Q: What does VASP (PBEsol) with Borisov's relation give for Cu–0.14% Zr with a grain size of 120 nm and Σ5(310) grain boundaries?
A: The intragranular solute concentration is 0.046 at% and the ΔE (segregation) is -1.75 eV.